Crystal	Theory	Result
niobium arsenide (101) [I41md]/SrGa2Te4(110) [Cccm], coincidence cell 2	r²SCAN+rVV10	d_min (film–substrate) 2.75 angstrom; interface dipole barrier -0.933 eV
Fm-3m Au(111) on Pnma SrCaSi(100)	r²SCAN+rVV10	d_min (film–substrate) 2.31 angstrom; interface dipole barrier 2.96 eV
pentatungsten trisilicide (110) [I4/mcm]/silver thioarsenate (010) [Pmn21]	r²SCAN+rVV10	d_min (film–substrate) 2.39 angstrom; interface dipole barrier -0.316 eV
Pm-3m KMgH3(100) on Pm-3m BaSnO3(100)	r²SCAN+rVV10	d_min (film–substrate) 1.82 angstrom
P6/mmm MgB2(10-11) on Pbam Ca2SnO4(111)	r²SCAN+rVV10	d_min (film–substrate) 1.43 angstrom; interface dipole barrier 0.856 eV
rhodium(110) [Fm-3m]/CuBS2(110) [I-42d]	r²SCAN+rVV10	d_min (film–substrate) 2.04 angstrom; interface dipole barrier -0.361 eV
P-3m1 Ag2F(10-10) on F-43m ZnSe(110)	r²SCAN+rVV10	d_min (film–substrate) 1.99 angstrom; interface dipole barrier -0.351 eV
titanium trialuminide (001) [I4/mmm]/HfGeTe4(010) [Cmc21]	r²SCAN+rVV10	d_min (film–substrate) 2.63 angstrom; interface dipole barrier 0.0618 eV
titanium ditelluride (0001) [P-3m1]/magnesium germanide (111) [Fm-3m]	r²SCAN+rVV10	d_min (film–substrate) 2.93 angstrom; interface dipole barrier 1.76 eV
tungsten disilicide (110) [I4/mmm]/calcium fluoride (111) [Fm-3m]	r²SCAN+rVV10	d_min (film–substrate) 2.21 angstrom; interface dipole barrier 1.14 eV
iridium(110) [Fm-3m]/calcium metaniobate (100) [Pbcn]	r²SCAN+rVV10	d_min (film–substrate) 2.14 angstrom; interface dipole barrier 4.45 eV
LaNi2(111) [Fd-3m]/ferric oxide (0001) [R-3c]	r²SCAN+rVV10	d_min (film–substrate) 2.25 angstrom; interface dipole barrier -0.111 eV
F-43m AlAs(100) on F-43m GaAs(100), fit 2	r²SCAN+rVV10	d_min (film–substrate) 2.44 angstrom; interface dipole barrier 0.0666 eV
platinum(100) [Fm-3m]/boron suboxide (0001) [R-3m], coincidence cell 3	r²SCAN+rVV10	d_min (film–substrate) 2.03 angstrom; interface dipole barrier 0.273 eV
nickel monoaluminide (110) [Pm-3m]/gallium telluride (20-1) [C2/m]	r²SCAN+rVV10	d_min (film–substrate) 2.55 angstrom; interface dipole barrier 0.685 eV
I4/mmm NbPd3(101) on P3121 Te(10-10)	r²SCAN+rVV10	d_min (film–substrate) 2.73 angstrom; interface dipole barrier 0.0411 eV